DFT results

compound; symmetry; theory; formation energy per atom [eV/atom]
TaWS4; Pmmn; r2SCAN+rVV10; -1.05